Within r2SCAN+rVV10, the reaction Ga(OiPr)3* → Ga vacancy + Ga(OiPr)3(g) at a top Ga atom (originally bonded to 3 F and 2 O) on fluorinated β-Ga2O3(010), with 11.6 F per nm² (1.37 nm² cell) (remark: not checked against measurements; a state may be metastable; the surface is metastable, as it has a lower form) is found to have a desorption energy of the volatile etch product of 5.67 eV.

Within r2SCAN+rVV10, the reaction Ge2H6(g) + H* → GeH3* + GeH4(g) (exchange with a surface group; the molecule's Ge atom gives one of its own H atoms to the leaving group, and takes the surface's) at a surface Si atom on H-covered Si(001)-2×1, strained by +1.5% in its plane (2.44 nm² cell) is found to have a change in activation energy on including ZPE, with the adsorbed state as the initial state of -0.10 eV, a zero-point correction to ETS, with the separated reactants as the zero of energy of -0.07 eV, a zero-point vibrational energy (ZPVE) correction to the adsorption energy of the reactant before it reacts of 0.02 eV and a change in zero-point energy from the separated reactants to the separated products of -0.02 eV.